YRu4As6P6 [R-3] was studied in SevenNet-l3i5 (machine-learned potential), where its bulk modulus equals 139 GPa.

Bi_{Sn} in ZrSnS₄ [Pmn2₁] (site fraction 1/4) was studied in SevenNet-0 (machine-learned potential) (remark: doubtful: it includes the strain energy of another functional's geometry), where its substitutional energy equals 0.87 eV.

Sr6Ga9Al13Zn2 [C222] (far pair) was studied in r²SCAN, where its unit-cell edge length a equals 6.218 Å, its cell length b equals 18.58 Å, its cell parameter along the c axis equals 11.04 Å and its minimum Zn–Zn separation equals 4.366 Å.

Within GGA-PBEsol, BaSr3Au2O [Immm] (remark: doubtful: the cell and its end members may not have kept one structure) is found to have a Ba₄Au₂O–Sr₄Au₂O mixing energy (I4/mmm endmembers as reference) of 37.11 meV atom⁻¹.